crystal, space group, method, remark, mixing enthalpy with respect to P42/mnm Ti2N and P42/mnm V2N [meV/atom]
TiV3N2, Imma, PBEsol, doubtful: the cell and its end members may not have kept one structure, 7.008
TiVN, #65, PET-OMAD-S (machine-learned potential), -, 9.578